orthorhombic NaEuAg2Cu2Ge4 [C222]
functional: SevenNet-0 (machine-learned potential)
K_0: 65 GPa

trigonal Sr3Au2Zn2As4 [P-3m1]
functional: PET-MAD-S 1.6 (machine-learned potential)
K_0: 57 GPa

MnCu2NiTe4 [P-42m]
functional: PET-OMat-S (machine-learned potential)
K_0: 21 GPa

monoclinic Sr4PbSnS6 [C2/m]
functional: PET-MAD-S 1.6 (machine-learned potential)
K_0: 53 GPa

tetragonal LaAgGa2Al [I-4m2]
functional: PBEsol
K_0: 87 GPa

cubic IrAl2 [Fm-3m]
functional: PBEsol
K_0: 149 GPa

orthorhombic Pb3Se4 [Pbam]
functional: MACE-MPA-0 (machine-learned potential)
K_0: 16 GPa

orthorhombic Al3In3P2N3Sb [Pmm2]
functional: PET-OMAD-S (machine-learned potential)
K_0: 96 GPa